Within DFT-r2SCAN, YRh2Si2 [I4/mmm] is found to have a theoretical density of 7.18 g/cm^3, a signed distance to the hull of all other phases (positive above) of -103 meV per atom, an atomisation energy per atom of 6.06 eV atom⁻¹ and a DOS(E_F) of 0.45 per eV per atom. Within PBE-D3, TDMAT at 180 °C is found to have a reaction energy E_rxn on the oxide substrate of -0.97 eV, a log10 of the oxide selectivity of 3.73 and a log10 of the coated area fraction on the slower surface of -2.20.